DFT results

monoclinic YHf2N3 in C2/m, neutral N vacancy defect
functional: r²SCAN
change of the net moment by a vacancy: 0.00 μB

tetragonal Sr3FeTiO7 in I4mm, neutral O vacancy defect
functional: r2SCAN+U
change of the net moment by a vacancy: 2 μB

orthorhombic Mn2Co3Si in Cmmm, neutral Co vacancy defect
functional: r²SCAN
change of the net moment by a vacancy: 1.34 μB

monoclinic Sr2Mg(BO3)2 in C2/m, neutral O vacancy defect
functional: r²SCAN
change of the net moment by a vacancy: 0.00 μB

K2PdS2 in Immm, neutral S vacancy
functional: r²SCAN
change of the net moment by a vacancy: 0.00 μB

tetragonal BaPd2Zn2 in I4/mmm, neutral Ba vacancy defect
functional: r²SCAN
change of the net moment by a vacancy: 0.00 μB

AgMg2InTe4 in I-42m, neutral Ag vacancy
functional: r2SCAN+rVV10
change of the net moment by a vacancy: 0.00 μB

Bi2GeO5 in Cmc21, neutral O vacancy
functional: r²SCAN
change of the net moment by a vacancy: 0.00 μB

tetragonal Ba8ZrTi7O24 in I4mm, neutral O vacancy defect
functional: r²SCAN
remark: unsure
change of the net moment by a vacancy: 0.00 μB

spinel CdSc2S4, neutral S vacancy defect
functional: r2SCAN+rVV10
change of the net moment by a vacancy: 0.00 μB

tetragonal K2Na4Fe2O5 in P42/mnm, neutral O vacancy defect
functional: r2SCAN+U
change of the net moment by a vacancy: 0.00 μB

tetragonal Mg2Pt in I4/mcm, neutral Pt vacancy defect
functional: r²SCAN
change of the net moment by a vacancy: 0.00 μB